Simulation summary

1. KAs(001) (P2<sub>1</sub>2<sub>1</sub>2<sub>1</sub>)/Si(111) (Fd-3m) junction: r²SCAN+rVV10 with HSE06 band edges valence offset (film less substrate) 0.0313 eV, conduction offset (film less substrate) 0.261 eV
2. P3221 SiO2(10-11) on Fm-3m NaBr(110), fit 2: r²SCAN+rVV10 with HSE06 band edges valence offset (film less substrate) -4.13 eV, conduction offset (film less substrate) -1.60 eV
3. R-3m KLaO2(0001) on Fm-3m ZrO2(111): r²SCAN+rVV10 with HSE06 band edges valence offset (film less substrate) 3.96 eV, conduction offset (film less substrate) 4.09 eV
4. LiOH(001) (P4/nmm)/TeO<sub>3</sub>(01-12) (R-3c) junction: r²SCAN+rVV10 with HSE06 band edges valence offset (film less substrate) 2.09 eV, conduction offset (film less substrate) 5.13 eV